- bare W(110), C atom (in C5H13O2Si; bonded to 2 H, C and Si) of reacted Si(nPr)(OMe)3 (split into C5H13O2Si (on W) and CH3O (on W)), coverage 0.67 per nm²: r²SCAN ΔSCF on r²SCAN+rVV10 geometries (remark: its lab check passed, but had no case like this; other products may be lower) C 1s binding energy (referenced to the Fermi level, calibrated to one measured line) 284.23 eV
- O_i near the interfaces of HfO2 with a SiO2 interlayer on Si(110), interface 1: SiO2/top Si(110) face, depth into amorphous SiO2: 1.1 Å, bonded neighbors: 2 Si (charge 0), 2 Si (charge -2): TASK (remark: one site in one model; a metastable level in HSE06; its rebonding leaves an atom further out short of a bond; the same calculation in HSE06 missed its lab check) (-1/-2) charge transition level above the Si VBM 0.34 eV
- ligand-exchange equilibrium [TeO(OH)2(H2O)] + H3PO4 ⇌ [Te(H2PO4)(OH)3] + H2O in water, ligand, in any protonation state: phosphate: DLPNO-CCSD(T)/CBS//B3LYP-D4 plus ωB97M-V/SMD solvation with no outer waters (remark: not checked against measurements, and ωB97M-V/SMD's mean absolute error on binding constants is 9.3 log units) common logarithm of the reaction equilibrium constant at 25 °C 2.8
- the gas-phase ligand exchange SiH2F2 + BH3 → SiH3F + BH2F: ωB97X-D3(BJ) length of the reacting Si–F bond in the first reactant 1.59 Å, Mayer bond order of the first reactant's reacting silicon–fluorine bond 1.12, q_Hirshfeld(Si) in the first reactant 0.53 e, reacting B-H bond distance in reactant 2 1.20 Å, B–H Mayer bond order in the second reactant (reacting bond) 0.98, q(B) (Hirshfeld, second reactant) 0.18 e
- clean rutile TiO2(110) slab, ordered monolayer of the phosphonic acid C6H6F9O3P (R-PO(OH)2 → RPO3H* + H*, R = 1H,1H,2H,2H-perfluorohexyl, H* on a surface anion), areal density 2.61 nm⁻², 1-molecule supercell: optB88-vdW on rev-vdW-DF2 geometries (remark: this kind of calculation missed its lab check; sensitive to the slab's thickness; such changes were mostly too negative) work function shift relative to the uncoated surface, from the vacuum potential step in the absence of band bending 0.23 eV
- ordered In0.25Al0.75As [P-43m, #215], Co_In, alloy with an ordered atomic arrangement: DD-RSH-CAM (remark: this method missed its lab check) highest stable charge state 0.00 e, lowest thermodynamically stable charge state -1 e
- hydroxylated α-Al2O3(0001) (15.3 bridging OH nm⁻²), reaction O-H* + NbF5 → O-NbF4* + HF (first ligand exchange), simulation cell of area 1.37 nm²: HSE06-D3(BJ)//r²SCAN+rVV10 (remark: not checked against measurements) reaction energy from separated reactants to separated products -1.56 eV, reaction energy from isolated reactants to adsorbed products (before desorption) -2.25 eV, energy change on desorption of the product molecule (adsorbed → gas) 0.68 eV
- indium gallium oxide (amorphous, 3 In per 1 Ga), In atom (bonded to 6 O at 2.09 to 2.40 Å), sample 7, generated by quenching, no defect introduced: r²SCAN with semicore states (remark: such values missed their lab check, which had only other elements; a learned potential made the glass; the sign means little, as η is near 1) ¹¹⁵In nuclear quadrupole coupling constant (C_Q) -258 MHz
- monoclinic zirconia [P2_1/c, #14], Mg_Zr-Ta_Zr, charge 0, spin 1/2, about C1 symmetry, nucleus: O with 2 Zr at 2.02 Å and 1 Mg at 2.12 Å, 2.73 Å from the atom with the most spin: r²SCAN on HSE06 geometries (remark: this charge is never the stable one) ¹⁷O quadrupole coupling constant 1.26 MHz, ∫(ρ↑ − ρ↓) dV over the atom's Voronoi cell 0.053 electrons
- amorphous Hf0.5Zr0.5O2 on an amorphous SiO2 substrate, interstitial H (charge -1; 0.5 Å into the amorphous SiO2 from the interface; nearest its centre are H at 0.0 Å, Hf at 1.8 Å and O at 2.6 Å) in a stack: PBEsol on HSE06 geometries (remark: atoms' shifts narrowly missed their lab check; one small model of the interface; includes a wider rearrangement of the stack) defect-induced initial-state ΔEB(O 1s) for one atom at a distance of 3.5 Å from the defect center 0.08 eV, defect-induced initial-state ΔEB(O 1s) for one atom at a distance of 3.6 Å from the defect center -0.08 eV, defect-induced initial-state ΔEB(Si 2p) for one atom at a distance of 3.6 Å from the defect center -0.07 eV
- tetragonal strontium titanate [I4/mcm, #140], Al_Ti, net magnetization 2 μB (q = +1), 1 μB (q = 0): DD-r²SCAN (remark: one charge is never the lowest (negative U); depends on the cell's size; may include a distortion of the host itself; such values missed their lab check) effective vibrational quantum ħΩ at charge +1 along the generalized coordinate Q between charge states +1 and 0 39 meV, E(q = 0, Req of q = +1) − E(q = 0, Req of q = 0) 1.21 eV, dimensionless Huang–Rhys coupling constant S for the defect relaxing in charge state 0 from its charge +1 geometry 25, effective vibrational quantum ħΩ at charge 0 along the generalized coordinate Q between charge states +1 and 0 42 meV
- a 2-atom Mo cluster on bare monoclinic WO3(001), lowest heaped or upright form: r²SCAN+rVV10 (remark: an atom lies within the surface) shortest Mo-Mo distance in the cluster 2.16 Å, shortest bond length to surface O 1.98 Å, Σq_Bader over the cluster atoms 2.09 e, ms of the cluster (Hirshfeld, net) 1.1 μB, E_adh, frozen free-cluster reference (positive = bound) 5.40 eV
- reaction MoO2(acac)2* + O* → MoO2(CH3C(O)CC(CH3)O)(acac)* + OH* on Mo(110) precovered with 4.6 O per nm², 1.75 nm² cell, acac: acetylacetonate: r²SCAN+rVV10//rev-vdW-DF2 (remark: the same calculation in rev-vdW-DF2 missed its lab check on clean surfaces' barriers) activation barrier from reactants adsorbed at infinite separation 1.35 eV
- hexagonal gallium nitride, Ca_Ga-Cd_Ga, total magnetic moment 1 μB for q = -1 and 0 μB for q = -2, metastable configuration at q = -2: HISS (remark: the pair isn't bound at some charges; such values missed their lab check) FWHM at 0 K of the luminescence from electron capture by a centre of charge -1 0.41 eV, emission linewidth at 0 K for hole capture by the -2 charge state 0.38 eV
- β-Ga2O3 (C2/m) with substitutional P_Ga at a concentration of 1.6×10²¹ cm⁻³ (4.17% of Ga sites), neutral dopants in a periodic cell, adjacent to 4 O, pure-host r2SCAN lattice, site on a mirror plane (m): r²SCAN (remark: not checked against measurements; another form is close in energy, and other methods may prefer it) free-cell lattice strain along a -0.259 %, linear strain along b after variable-cell relaxation -0.331 %, relaxed-cell strain normal to the ab plane 1.254 %, linear lattice strain per unit dopant concentration 1.39 Å³, calculated strain-only band gap change ΔEg on doping -0.068 eV
- CH2C(CH2)N adsorbed on (111)-oriented, Ni/Si-terminated NiSi after predeposition of 2.6 Ni atoms per nm², A = 1.16 nm²: RPBE//rev-vdW-DF2 (remark: the same calculation in rev-vdW-DF2 missed its lab check on clean surfaces; the surface itself rearranges) E_ads − E_ads(clean surface), positive if weaker 0.83 eV